Simulation summary

Compound & Method & Remark & Result \\
\hline
Al impurity in Cu at 600 °C and −0.9 GPa & DFT (PBEsol) & positive pressure is hydrostatic tension & exchange barrier 0.618 eV; solute's relaxation volume 2.55 Å³ \\
Zr in Al at 520 °C and +1.5 GPa & VASP (PBE) & positive pressure is hydrostatic tension & exchange barrier 1.02 eV; attempt frequency 5.18 THz; activation energy of the solute's diffusion 1.66 eV; log10 of the solute's D in cm²/s -12.19 \\
Mg solute in Al at T = 300 °C & VASP (PBE) & - & exchange barrier 0.429 eV; solute's relaxation volume 5.06 Å³; attempt frequency 5.24 THz; log10 of the solute's D in cm²/s -12.27 \\